Simulation summary

At the DFT-r2SCAN level, rhombohedral Sc<sub>2</sub>AgNaSe<sub>4</sub> (No. 166) shows a formation energy from the elements of -1.54 eV atom⁻¹.

According to r2SCAN+rVV10, monoclinic Bi<sub>2</sub>GeSe<sub>5</sub> (No. 14) has a mass per unit volume of 6.13 g/cc, a ΔE vs. competing phases of 90 meV atom⁻¹ and an atomization energy per atom of 3.13 eV atom⁻¹.

At the DFT-r2SCAN level, orthorhombic Co<sub>6</sub>B (No. 63) shows a cell volume per atom of 10.1 Å3/atom.

At the DFT-r2SCAN level, orthorhombic RhPbO<sub>3</sub> (No. 63) shows a mass per unit volume of 9.66 g/cc, an atomization energy per atom of 4.35 eV atom⁻¹ and a density of states at the Fermi level of 0.469 per eV per atom.

At the r2SCAN+rVV10 level, MgSnSb2 (R3m) shows a cell volume per atom of 34.3 Å3/atom.

At the DFT-r2SCAN level, NaCoH4 (P4/mmm) shows a theoretical gravimetric H<sub>2</sub> release capacity of 4.69 %.

At the r2SCAN+U level, monoclinic GaInNi<sub>2</sub>O<sub>5</sub> (No. 12) shows a mass per unit volume of 6.44 g/cc.

According to DFT-r2SCAN, orthorhombic Zn<sub>2</sub>AsN<sub>3</sub> (No. 36) has a net spin moment of 0.00 μB/atom.

According to DFT-r2SCAN, monoclinic Al<sub>6</sub>Cu<sub>5</sub>LiTe<sub>12</sub> (No. 5) has a rigidity modulus of 25 GPa and an E-modulus of 64 GPa.

According to DFT-r2SCAN, tetragonal ordered Mg<sub>0.5</sub>Zn<sub>0.5</sub>S (No. 122) has a net spin moment of 0.00 μB/atom.

At the r2SCAN+U level, monoclinic GaFe<sub>7</sub>Mn<sub>2</sub>Ba<sub>2</sub>O<sub>16</sub> (No. 7) shows a rigidity modulus of 51 GPa and an E-modulus of 135 GPa.

At the r2SCAN+rVV10 level, orthorhombic GaNi<sub>3</sub>P<sub>3</sub> (No. 38) shows a mass per unit volume of 5.55 g/cc, a ΔE vs. competing phases of 136 meV atom⁻¹, an atomization energy per atom of 4.44 eV atom⁻¹ and a density of states at the Fermi level of 0.56 per eV per atom.

At the DFT-r2SCAN level, trigonal Os<sub>2</sub>PbO<sub>6</sub> (No. 162) shows a maximum atomic magnetic moment μ<sub>max</sub> of 1.14 μB, a magnetization of 0.00 T and an energy by which FM order is favored over the best competing order of -279 meV per magnetic atom.

At the DFT-r2SCAN level, tetragonal Mo<sub>2</sub>La<sub>2</sub>N<sub>5</sub> (No. 123) shows a cell volume per atom of 13.6 Å3/atom.

At the DFT-r2SCAN level, orthorhombic RuNaO<sub>3</sub> (No. 62) shows a mass per unit volume of 5.38 g/cc, a ΔE vs. competing phases of 30 meV atom⁻¹ and an atomization energy per atom of 4.56 eV atom⁻¹.

At the DFT-r2SCAN level, tetragonal Mn<sub>2</sub>NdGeSi (No. 107) (remark: 4f moments left out) shows a maximum atomic magnetic moment μ<sub>max</sub> of 3.54 μB, a magnetization of 0.00 T, an absolute value of the spin polarization at E<sub>F</sub> of 0.00 % and an energy by which FM order is favored over the best competing order of -80 meV per magnetic atom.

According to r2SCAN+U, monoclinic Fe<sub>4</sub>Mn<sub>2</sub>O<sub>9</sub> (No. 15) has a calculated band gap of 1.10 eV.

According to r2SCAN+rVV10, trigonal V<sub>2</sub>NbSe<sub>6</sub> (No. 162) has a cell volume per atom of 21.4 Å3/atom.

According to the RPA on formation and cohesion (on r2SCAN's orbitals), trigonal Sc<sub>2</sub>RbPS<sub>2</sub> (No. 164) has an E<sub>f</sub> (RPA) of -1.87 eV atom⁻¹.

According to r2SCAN+rVV10, triclinic NbZnF<sub>6</sub> (No. 2) (remark: the magnetic order is undecided) has a maximum atomic magnetic moment μ<sub>max</sub> of 0.49 μB, a magnetization of 0.00 T and an energy by which FM order is favored over the best competing order of -1 meV per magnetic atom.

According to DFT-r2SCAN, Nb3C (P6322) has a cell volume per atom of 15.4 Å3/atom.

According to DFT-r2SCAN, the (10-11) surface of W2Re10C7 (R-3m) has an electron work function of 4.97 eV.

According to DFT-r2SCAN, orthorhombic WIrAg<sub>2</sub>O<sub>6</sub> (No. 65) has a net spin moment of 0.00 μB/atom.

According to r2SCAN+DMFT at 600 K with a fixed double counting, orthorhombic Fe<sub>2</sub>CrY<sub>2</sub>CaC<sub>6</sub> (No. 38) (double counting: fixed, bands: r2scan, kelvin: 600) has a percentage of magnetic-ion-derived states at the poorer edge of the DMFT gap E<sub>g</sub>, reported as 0 if E<sub>g</sub> is zero or set by a wide band of 0.00 %.